Computed values

r2SCAN+rVV10 run on short-circuited Mo(110)/Pca2_1-Hf0.5Zr0.5O2(001)/Mo(110) heterostructure, 8 cation planes thick, ordered alloy, bcc Mo strained to fit the film, abrupt single-domain model, polarization counted from cubic fluorite, with 1 O removed for each outermost cation at its top interface, polarized toward the top interface, at the interface that the polarization points away from (remark: not checked against measurements) finished: N_contacts/A for Hf(film)–Mo(electrode) = 13.9 per nm², minimum d(Hf–Mo) across the interface (film Hf, electrode Mo) = 2.92 angstrom, ⟨d⟩ of Hf(film)–Mo(electrode) contacts = 3.43 angstrom